First-principles data

1. Sc7O2N5 (#71): r2SCAN mass density 4.40 g/cm^3, energy relative to the most stable decomposition products 2 meV/atom, cohesive energy 6.68 eV/atom, density of states at the Fermi level 0.19 per eV per atom
2. ZnGa2SnP4 (#82): HSE06+D3 mean atomic volume 21 A^3/atom
3. Mn2Al8C5 (#166): r2SCAN mass density 3.25 g/cm^3, energy relative to the most stable decomposition products 147 meV/atom, cohesive energy 4.98 eV/atom, density of states at the Fermi level 0.10 per eV per atom
4. TlSnAs2 (R-3m): r2SCAN G-modulus 31 GPa, Young's modulus 78 GPa
5. Ca3AlSb3(100) surface (#62): r2SCAN E_vac − E_VBM 3.7 eV
6. Ca2FePdH6 (C2/m): r2SCAN mean atomic volume 11 A^3/atom
7. MgTiB4(031) surface (#47): r2SCAN electron work function 4.0 eV
8. HfZr3Cu4 (#99): r2SCAN G-modulus 51.5 GPa, Young's modulus 136 GPa